Computed values

Calculations on a Sr–H defect pair (Sr_La–Hᵢ) in A-type lanthanum sesquioxide (charge 0, C1 symmetry, local vibrational mode: the highest of 3, mainly a stretch of O-H) with DFT-r2SCAN (remark: rough, as the stretch pulls hard on its neighbours) yield a change in harmonic wavenumber upon deuteration at the defect's H site of -953.4 cm⁻¹, a harmonic isotopic frequency ratio ω_H/ωD (D substituted for the H atom of the defect) of 1.372 and a Δω_harm (¹⁶O → ¹⁸O at an O site 0.97 Å from the defect H) of -12.1 cm⁻¹.